First-principles data

| compound | symmetry | theory | K0 [GPa] |
|---|---|---|---|
| Co3Os2Si | P63/mmc | r2SCAN meta-GGA | 290 |
| Mg3UN4 | I4/mmm | r2SCAN meta-GGA | 163 |
| Ga2VO4(PO4) | C2 | r²SCAN+U | 12 |
| NaHCl2 | R-3m | DFT (PBE) | 16 |
| Rh2VGa | Fm-3m | r2SCAN meta-GGA | 211 |
| MoCoB | Pnma | DFT (PBE) | 309 |
| CdSe2O5 | C2/c | r²SCAN+rVV10 | 44 |
| YCoRu3B4 | P21/m | r2SCAN meta-GGA | 249 |